Computed values

r²SCAN run on CoSi2 [Fm-3m], free-standing (111) slab, 1.84 nm thick,, 18 atomic layers, both faces Si-terminated and cut 0.77 Å above the next Co layer, with 8.2 O atoms/nm² adsorbed in an ordered layer on the top face finished: electronic density of states D(EF) per atom of the conducting material = 0.416 states/(eV atom)
LC-ωPBE-D3(BJ)/SMD//B3LYP-D4 run on neutral Si–Sn bond hydrolysis in SiH3–SnH3 (SiGeSn cluster model) in water, 3 further explicit waters, in pure water, direct path with no adduct (remark: this method missed its lab check) finished: Gibbs free energy of the reactant complex relative to the separated reactants at 25 °C = 20.2 kJ/mol, relative free energy of the first TS at 25 °C (Si–O formation, Si–Sn rupture and H transfer, separated reactants taken as zero) = 92.0 kJ/mol, Gibbs free energy change from the separated reactants to the bond-cleaved intermediate bearing a new group on the central atom at 25 °C = 81.4 kJ/mol, ΔG(TS2, 2 H transfers) vs. separated reactants at 25 °C = 80.5 kJ/mol, relative free energy of the product complex (PC) at 25 °C, with the sum of the isolated reactants set to zero = -29.7 kJ/mol
r²SCAN run on MgO [Fm-3m], recoiling Mg atom, bonded to 6 O, 184-atom cell at 0 K, kicked about 3° off [111], 52° from pointing at a bonded neighbour, on a line that passes 0.2 Å from the O atom 3.6 Å ahead, one trajectory after a recoil of 67.5 eV (remark: not checked against measurements) finished: highest potential energy of any trajectory frame, referenced to the ideal crystal = 45.91 eV
binary-encounter-Bethe (BEB) theory on Hartree-Fock orbitals with an ωB97M-V threshold run on gaseous ZnCl(OCH2CF3), name: chloro(2,2,2-trifluoroethoxo)zinc (remark: not checked against measurements) finished: σ_ion (total, electron impact, 100 eV) = 12.8 Å², σ_ion (total, electron impact, 200 eV) = 11.4 Å², σ_ion (total, electron impact, 500 eV) = 7.50 Å², σ_ion (total, electron impact, 1000 eV) = 4.80 Å²
r²SCAN+rVV10//rev-vdW-DF2 run on the reaction N2* → 2 N* on Rh(111) precovered with 7.9 NH per nm², 1.01 nm² cell (remark: the same calculation in rev-vdW-DF2 missed its lab check on clean surfaces' barriers; the layer rearranges into a higher form than its reference, and a lower one may exist; the slab's lower magnetic state isn't used) finished: reaction barrier measured from the adsorbed reactant = 3.53 eV, activation energy of the reverse reaction from the separately adsorbed products = 1.97 eV, transition-state energy referenced to the vapour-phase reactant = 3.13 eV, difference in gas-referenced transition-state energy between the covered and clean surfaces (covered − clean) = 1.68 eV
rev-vdW-DF2 on r²SCAN+rVV10 geometries run on Mo adatom on free-standing 1L 1H-WSe2 with one top-face Se atom exchanged for O (remark: the same calculation in r2SCAN+rVV10 missed its lab check) finished: saddle-point energy for passing through, measured from the free-atom limit = -0.65 eV, ETS for penetration vs. adatom on the pristine sheet = 0.18 eV
HSE run on alpha-quartz SiO2 [P3221], nitrogen replacing oxygen next to nitrogen replacing oxygen, charge -1, spin 1/2, about C1 symmetry, nucleus: O with 2 Si at 1.60 to 1.64 Å, 5.05 Å from the atom with the most spin (remark: HSE06, which gave the structure, may spread the hole too far) finished: l = 1 component of the spin population in the atom's PAW sphere = 0.004 electrons
GGA-PBEsol run on GaN (wurtzite), Si content 6.25% of cation sites, compensating cation vacancies 2.08% of cation sites, stress-free, one quasi-random Ga44Si3N48 cell, single domain (remark: not checked against measurements) finished: elastic stiffness constant C11 = 335 GPa, elastic stiffness constant C12 = 123 GPa, elastic stiffness constant C13 = 90 GPa, elastic stiffness constant C33 = 372 GPa, elastic stiffness constant C44 = 90 GPa